## Ni₉ZnSi₂ (space group No. 123), neutral antisite Zn on the Si sublattice, 48-atom cell, from the pure elements
r²SCAN+rVV10 results
remark: doubtful: it includes the strain energy of another functional's geometry
energy of formation: 1.4 eV

## Ti₅CuSb₂ (space group No. 15), neutral Ti vacancy (15-fold site), 32-atom cell, from the pure elements
GGA-PBEsol results
energy of formation: 2.2 eV

## La₆As₂P₃Se (space group No. 2), neutral interstitial H, 36-atom cell, from the pure elements
r²SCAN results
energy of formation: 0.2 eV

## HoCu₂Si₂ (space group No. 139), neutral Ho vacancy, 25-atom cell, from the pure elements
PET-OMat-S (machine-learned potential) results
energy of formation: 4.0 eV

## Hf₂Zr₂SnS₁₀ (space group No. 2), neutral antisite Sn on the Zr sublattice, 30-atom cell, from the pure elements
BEEF-vdW results
remark: doubtful: it includes the strain energy of another functional's geometry
energy of formation: 3.8 eV

## RhPd4 (space group R-3m), neutral N interstitial, 35-atom cell, Pd-rich
r²SCAN+SOC results
remark: doubtful: it includes the strain energy of another functional's geometry
energy of formation: 1.1 eV

## TaPt₉Cu₂ (space group No. 123), neutral Cu vacancy, 24-atom cell, from the pure elements
HSE results
remark: doubtful: it includes the strain energy of another functional's geometry
energy of formation: 1.3 eV

## Ba₄RhO₆ (space group No. 139), neutral O vacancy (next to 1 Rh), 33-atom cell, from the pure elements
HSE results
remark: doubtful: it includes the strain energy of another functional's geometry
energy of formation: 1.3 eV

## La8P3Se5 (space group R-3m), neutral P-on-Se antisite (site 3 of 3), 32-atom cell, from the pure elements
r²SCAN results
energy of formation: 0.9 eV

## Sn₃PtS₆Se₂ (space group No. 156), neutral antisite S on the Se sublattice (next to 3 Pt), 36-atom cell, from the pure elements
HSE06+D3(BJ) results
remark: doubtful: it includes the strain energy of another functional's geometry
energy of formation: 0.0 eV

## ScHf₅Si₄ (space group No. 83), neutral Hf vacancy (6-fold site), 40-atom cell, from the pure elements
GGA-PBEsol results
energy of formation: 3.8 eV

## Zr2NbSi2 (space group P4/mbm), neutral Nb-on-Zr antisite, 30-atom cell, from the pure elements
HSE results
remark: doubtful: it includes the strain energy of another functional's geometry
energy of formation: 0.5 eV

## Ti₃WAl₂ (space group No. 123), neutral antisite Ti on the W sublattice, 24-atom cell, from the pure elements
GGA-PBEsol results
energy of formation: 0.3 eV

## Mg₂Pt₅Sb (space group No. 55), neutral Sb vacancy, 32-atom cell, from the pure elements
MACE-MPA-0 (machine-learned potential) results
energy of formation: 1.9 eV

## TaW₇ (space group No. 115), neutral W vacancy (site 1 of 3), 32-atom cell, W-rich
PET-OMat-S (machine-learned potential) results
energy of formation: 3.7 eV

## Sc₄CoZnGa₂ (space group No. 166), neutral antisite Ga on the Sc sublattice (14-fold site), 32-atom cell, from the pure elements
r²SCAN+rVV10 results
energy of formation: 1.2 eV

## Sc₂PbZrO₆ (space group No. 146), neutral antisite Zr on the Sc sublattice (site 1 of 2), 70-atom cell, from the pure elements
GGA-PBEsol results
energy of formation: 1.5 eV

## Ba₃LaAu₄ (space group No. 123), neutral antisite La on the Ba sublattice (8-fold site), 32-atom cell, from the pure elements
PET-OMat-S (machine-learned potential) results
energy of formation: -0.1 eV

## LaSc₃Al₈ (space group No. 8), neutral Sc vacancy (next to 12 Al and 4 Sc), 36-atom cell, from the pure elements
PET-MAD-S 1.6 (machine-learned potential) results
energy of formation: 2.5 eV

## Pd5CuSe8 (space group I-4m2), neutral Cu-on-Pd antisite (6-fold site), 28-atom cell, from the pure elements
GGA-PBEsol results
energy of formation: 0.7 eV

## Nb₅Mo₄Cu (space group No. 123), neutral Mo vacancy (8-fold site), 40-atom cell, from the pure elements
GGA-PBEsol results
energy of formation: 3.1 eV

## MgCo (space group No. 227), neutral Co vacancy (site 1 of 2), 24-atom cell, Co-rich
TM results
remark: doubtful: it includes the strain energy of another functional's geometry
energy of formation: 1.6 eV

## Mg₃Pt₃In₂ (space group No. 193), neutral antisite Mg on the In sublattice, 32-atom cell, from the pure elements
r²SCAN-L results
remark: doubtful: it includes the strain energy of another functional's geometry
energy of formation: -0.7 eV

## Ta₃WTi₂C₆ (space group No. 2), neutral antisite Ta on the Ti sublattice, 24-atom cell, from the pure elements
HSE results
remark: doubtful: it includes the strain energy of another functional's geometry
energy of formation: 0.6 eV

## ordered Cd₀.₂₅Zn₀.₇₅Se (space group No. 25), neutral antisite Zn on the Cd sublattice, 32-atom cell, from the pure elements
HSE results
remark: doubtful: it includes the strain energy of another functional's geometry
energy of formation: -0.3 eV

## La2AsTe (space group P4/mmm), neutral Te-on-As antisite, 32-atom cell, from the pure elements
MACE-MPA-0 (machine-learned potential) results
energy of formation: -0.4 eV

## trigonal BaSi2 (space group P-3m1), neutral Si-on-Ba antisite, 27-atom cell, Si-rich
GGA-PBEsol results
energy of formation: 1.9 eV

## TiMoB₄ (space group No. 191), neutral Mo vacancy, 24-atom cell, from the pure elements
r²SCAN results
energy of formation: 0.7 eV

## CdHg₃Zn₃Te₇ (space group No. 160), neutral Te vacancy (site 2 of 7), 42-atom cell, from the pure elements
SevenNet-0+D3(BJ) (machine-learned potential) results
energy of formation: 1.3 eV

## Be2Zn3Se5 (space group R3m), neutral Se vacancy (site 3 of 5), 40-atom cell, from the pure elements
GGA-PBEsol results
energy of formation: 3.4 eV

## LaHfP2 (space group R-3m), neutral P interstitial, 28-atom cell, from the pure elements
r²SCAN results
energy of formation: 3.0 eV

## La₄IrPdTe₂ (space group No. 10), neutral Ir vacancy, 32-atom cell, from the pure elements
GGA-PBEsol results
energy of formation: 1.7 eV